DFT results

Task: estimate the optB88-vdW//rev-vdW-DF2 result for the reaction Co(Me-amd)2* → Co(CH3NC(CH3)NCH2)(Me-amd)* + H* on Co(0001) (Me-amd: N,N'-dimethylacetamidinate) (remark: this method puts whole depositions too far uphill).
Answer: Δ<sub>r</sub>E for separately adsorbed species 0.06 eV